First-principles data

crystal, space group, system, method, remark, result, lab value
InGaZnO4, P2/m, "Mg on Zn's site next to interstitial O, with its cations ordered, in its lowest form at each charge", DFT-HSE06, the pair may not be bound; not checked against measurements, "ε(0/+) − Ev 0.86 eV; pressure dependence of the (+1/0) level above EV, d(ET − EV)/dP -17 meV/GPa; pressure coefficient of the depth of the (+1/0) charge transition level below the conduction band edge 40 meV/GPa", -
monoclinic HfO2, "P2_1/c, #14", "interstitial Ir (Ir_i), N↑ − N↓ equivalent to 1 μB at q = 0 and 0 μB at q = -1, higher-lying local minimum at q = -1", DFT-HSE06, one charge is never the lowest (negative U), acceptor ionization energy (-/0) 4.00 eV; Ec − ε(-/0) 1.72 eV, -
ZrO2, Pca21, Pd on Zr's site, r2SCAN with HSE06 band edges, less sure for a partly filled d or f shell; a lower state may be missing; the carriers may be the host's own; a charge may not be stable; the host's gap may be too narrow, ε(+/2+) − Ev 0.38 eV; Ec − ε(+/2+) 5.12 eV, -
bixbyite In2O3, -, interstitial Mo (Mo_i), DFT-HSE06, a lower state may be missing; less sure for a partly filled d or f shell; the host's gap may be too narrow; this method missed its lab check, ε(4+/5+) − Ev 1.03 eV; Ec − ε(4+/5+) 1.58 eV; ε(3+/4+) − Ev 1.45 eV; Ec − ε(3+/4+) 1.16 eV, -
4H-SiC, -, "W incorporated on the Si sublattice (W_Si), Wyckoff 2a site, 4-fold coordinated by C, mean neighbour distance 1.88 Å", DFT-HSE06, "spin-orbit coupling matters here, and is left out; less sure for a partly filled d or f shell; a charge may not be stable; the host's gap may be too narrow", acceptor ionization energy (-/0) 3.13 eV; Ec − ε(-/0) 0.01 eV, -
α-GaN, -, "Li incorporated on the Ga sublattice (Li_Ga), spin state with total moment 1 μB for defect charge -1 and 0 μB for defect charge -2", DFT-HSE06, -, ε(2-/-) − Ev 1.17 eV; Ec − ε(2-/-) 2.05 eV, -
LiNbO3-type LiTaO3, -, W incorporated on the Li sublattice (W_Li), r2SCAN with HSE06 band edges, "spin-orbit coupling matters here, and is left out; less sure for a partly filled d or f shell; an unsure finite-size correction; the host's gap is unsure", ε(4+/5+) − Ev 3.16 eV; Ec − ε(4+/5+) 2.28 eV, -
wurtzite AlN, -, "Al-on-N antisite defect (Al_N), global-minimum configuration found for each charge state", DFT-r2SCAN, not checked against measurements, "ε(0/+) − Ev 3.01 eV; pressure dependence of the (+1/0) level above EV, d(ET − EV)/dP 13 meV/GPa; pressure coefficient of the depth of the (+1/0) charge transition level below the conduction band edge 29 meV/GPa", -
Mo-substitutional Y in freestanding ML 2H-MoS2, -, -, dielectric-dependent range-separated hybrid r2SCAN, such values missed their lab check, ε(2-/-) − Ev 2.32 eV; Ec − ε(2-/-) 0.44 eV; (-1/-2) transition level referenced to vacuum -4.34 eV, -
a vacancy of Se beside a vacancy of Se in the same plane in free-standing monolayer GeSe (puckered), -, -, DFT-HSE06, the same atoms are lower as another defect; such values missed their lab check, ε(0/+) − Ev 0.11 eV; donor ionization energy (0/+) 1.80 eV; (+1/0) transition level referenced to vacuum -5.00 eV; acceptor ionization energy (-/0) 1.54 eV; Ec − ε(-/0) 0.37 eV; (0/-1) transition level referenced to vacuum -3.58 eV, -
BN, "F-43m, #216", Ta incorporated on the B sublattice (Ta_B), DD-RSH-CAM, "spin-orbit coupling matters here, and is left out; less sure for a partly filled d or f shell", ε(+/2+) − Ev 2.88 eV; Ec − ε(+/2+) 3.66 eV; ε(0/+) − Ev 4.34 eV; donor ionization energy (0/+) 2.20 eV, -
ordered Hf0.5Zr0.5O2, "Pc, #7", "oxygen divacancy (V_O–V_O), ordered alloy, lowest-energy configuration for each charge state", DFT-HSE06, its two charges lie on unlike sites or axes; not checked against measurements, "ε(2-/0) − Ev 4.96 eV; pressure dependence of the (0/-2) level above EV, d(ET − EV)/dP 11 meV/GPa; pressure coefficient of the depth of the (0/-2) charge transition level below the conduction band edge 0 meV/GPa", -
ZrSiO4, "I4_1/amd, #141", Y incorporated on the Si sublattice (Y_Si), DFT-HSE06, a charge may not be stable; the carriers may be the host's own; the host's gap may be too narrow; not checked against measurements, ε(2+/3+) − Ev 0.30 eV; Ec − ε(2+/3+) 6.15 eV, -
α-Al2O3, -, "interstitial Rh (Rh_i), N↑ − N↓ equivalent to 0 μB at q = +3 and 1 μB at q = +2, higher-lying local minimum at q = +3", HISS, this method missed its lab check, ε(2+/3+) − Ev 3.79 eV; Ec − ε(2+/3+) 5.66 eV, -
an extra Mg atom in amorphous SiBCN with 8% H, -, mean over cells' lowest sites, PBEsol on r2SCAN geometries, "not checked against measurements; the glass is a bond-switching model; the guest binds to a flaw of the glass in some cells; this method may prefer other sites; a charge between them is left out, as it didn't stay on the guest", ε(0/2+) − Ev 0.09 eV, -
O2 group replacing one S atom in a suspended 1T-HfS2 monolayer, -, -, r2SCAN+rVV10, the carrier is lower when delocalised; the same atoms are lower as another defect; one charge is never the lowest in HSE06 (negative U); such values missed their lab check, ε(+/2+) − Ev -0.21 eV; Ec − ε(+/2+) 1.83 eV; (+2/+1) transition level referenced to vacuum -6.92 eV; ε(0/+) − Ev -0.52 eV; donor ionization energy (0/+) 2.14 eV; (+1/0) transition level referenced to vacuum -7.23 eV, -
Zn_Sn in free-standing puckered monolayer SnS, -, -, dielectric-dependent range-separated hybrid r2SCAN, the defect holds the carrier little better than the perfect sheet does; one charge is never the lowest in HSE06 (negative U); a charge is only barely stable; such values missed their lab check, acceptor ionization energy (-/0) 2.63 eV; Ec − ε(-/0) 0.45 eV; (0/-1) transition level referenced to vacuum -3.04 eV; ε(2-/-) − Ev 2.63 eV; Ec − ε(2-/-) 0.45 eV; (-1/-2) transition level referenced to vacuum -3.04 eV, -
sinoite (Si2ON2), -, interstitial Ti (Ti_i), r2SCAN with HSE06 band edges, a lower state may be missing; less sure for a partly filled d or f shell; an unsure finite-size correction; the host's gap may be too narrow, ε(2+/3+) − Ev 0.99 eV; Ec − ε(2+/3+) 5.63 eV; ε(+/2+) − Ev 3.66 eV; Ec − ε(+/2+) 2.96 eV, -
vacancy of P beside a vacancy of P in the same plane in free-standing monolayer phosphorene, -, -, dielectric-dependent range-separated hybrid r2SCAN, such values missed their lab check, acceptor ionization energy (-/0) 2.00 eV; Ec − ε(-/0) 0.15 eV; (0/-1) transition level referenced to vacuum -3.76 eV, -
α-quartz SiO2, "P3_221, #154", "vacancy–P defect pair (V_O–P_Si), N↑ − N↓ equivalent to 0 μB at q = +3 and 1 μB at q = +2, higher-lying local minimum at q = +3", DFT-HSE06, the pair isn't bound at some charges; an unsure charge correction, ε(2+/3+) − Ev 0.36 eV; Ec − ε(2+/3+) 7.46 eV, -
β-Ga2O3, -, interstitial N (N_i), r2SCAN with HSE06 band edges, a lower state may be missing; an unsure finite-size correction; a charge may not be stable; the host's gap may be too narrow, ε(2+/3+) − Ev 1.50 eV; Ec − ε(2+/3+) 2.70 eV, -
vacancy of S beside a vacancy of S in the same plane in free-standing monolayer MoSSe (Janus 2H), -, -, DFT-HSE06, the same atoms are lower as another defect; a charge is only barely stable; such values missed their lab check, ε(0/+) − Ev 0.08 eV; donor ionization energy (0/+) 2.03 eV; (+1/0) transition level referenced to vacuum -5.99 eV, -
zinc-blende AlAs, F-43m, interstitial Si, r2SCAN with HSE06 band edges, a lower state may be missing; a charge may not be stable, ε(+/2+) − Ev 1.25 eV; Ec − ε(+/2+) 0.84 eV; ε(0/+) − Ev 1.34 eV; donor ionization energy (0/+) 0.75 eV; acceptor ionization energy (-/0) 1.98 eV; Ec − ε(-/0) 0.11 eV, -
Si-I, -, "Re on a lattice site (Re_Si), spin state with total moment 1 μB for defect charge 0 and 0 μB for defect charge -1", DD-r2SCAN, -, acceptor ionization energy (-/0) 0.44 eV; Ec − ε(-/0) 0.71 eV, "Si (Fd-3m): defect level below the conduction band = 0.07 eV (single crystal, for Re, acceptor, DLTS)"
α-Si3N4, "P31c, #159", "Ir incorporated on the Si sublattice (Ir_Si), Wyckoff 6c, CN = 4 (N), d_avg = 1.74 Å", DD-RSH-CAM, "spin-orbit coupling matters here, and is left out; less sure for a partly filled d or f shell; an unsure finite-size correction", ε(5-/4-) − Ev 6.24 eV; Ec − ε(5-/4-) 1.01 eV, -
interstitial O in a non-crystalline In-Ga-Zn mixed oxide (In:Ga:Zn = 1:3:2 by moles of metal), -, "at a site where it rests at charge 0 as a peroxide ion, with O bonded to Ga at 1.88 Å, Zn at 2.08 Å, and O bonded to Ga at 1.84 Å", DFT-HSE06, "a learned potential made the glass; not checked against measurements, and a related check on crystals missed; one site in one model", ε(2-/0) − Ev 1.53 eV, -
free-standing 2H-WSe2 monolayer with an adsorbed H atom, -, -, r2SCAN+rVV10, the same atoms are lower as another defect; such values missed their lab check, ε(0/+) − Ev 0.72 eV; donor ionization energy (0/+) 0.98 eV; (+1/0) transition level referenced to vacuum -4.62 eV; acceptor ionization energy (-/0) 1.51 eV; Ec − ε(-/0) 0.19 eV; (0/-1) transition level referenced to vacuum -3.83 eV, -
tungsten vacancy in free-standing single-layer 2H-WS2, -, -, rev-vdW-DF2, such values missed their lab check, ε(0/+) − Ev -0.21 eV; donor ionization energy (0/+) 2.07 eV; (+1/0) transition level referenced to vacuum -6.14 eV; acceptor ionization energy (-/0) 1.08 eV; Ec − ε(-/0) 0.78 eV; (0/-1) transition level referenced to vacuum -4.85 eV, -
alpha-GeTe, R3m, Li on Ge's site, DD-RSH-CAM + a hydrogenic model with r2SCAN's band mass, "spin-orbit coupling matters here, and is left out; this method missed its lab check", acceptor ionization energy (-/0) 0.00 eV; Ec − ε(-/0) 0.55 eV, -
GeSi3, P-4m2, "interstitial C, an ordered alloy", DFT-HSE06, a lower state may be missing; a charge may not be stable; this method missed its lab check, acceptor ionization energy (-/0) 0.91 eV; Ec − ε(-/0) 0.02 eV, -
ordered Sc0.125Al0.875N, "Cm, #8", "interstitial Co (Co_i), chemically ordered alloy", G₀W₀@r2SCAN + r2SCAN relaxation energies, a lower state may be missing; less sure for a partly filled d or f shell; an unsure finite-size correction; the host's gap may be too narrow; not converged with the cell's size; not checked against measurements, ε(2+/3+) − Ev 1.52 eV, -
GeAsSe, Pnna, interstitial C, DD-RSH-CAM, a lower state may be missing; this method missed its lab check, ε(0/+) − Ev 1.03 eV; donor ionization energy (0/+) 1.45 eV; ε(2-/0) − Ev 1.88 eV; Ec − ε(2-/0) 0.60 eV, -